We ran vdW-DF3-opt1 on LiAgB2S4 (I-4) and found that its V/N is 15.3 Å³/atom.